Computed values

Ir1 Ru3 V4 (Pmmm, orthorhombic) was studied in r²SCAN, where its m(Ir) equals 0.18 μB.